Computed values

Compound & Symmetry & Method & Calculated direct band gap [eV] \\
\hline
trigonal AlGaInP$_{3}$ & P3m1 & GW (G₀W₀@PBE) & 1.895 \\